* Si(100)-(2×1), with one F on each dimer atom, etch step (*Si)2(*SiF)SiF + HF(g) → (*Si)2SiF2 + *SiHF (HF breaking the Si-Si dimer bond; biaxially strained by +2%), 1.23 nm² cell: HSE06-D3(BJ)//r2SCAN+rVV10 (remark: not checked against measurements) ΔE_ads prior to reaction (< 0 when bound) -0.22 eV, relative energy of the product (separated reactants = 0) -1.50 eV